{"compound": "tetragonal LaYCd6", "space_group": "P4/mmm", "method": "HSE06 hybrid DFT", "calculated bandgap energy [eV]": 0.00}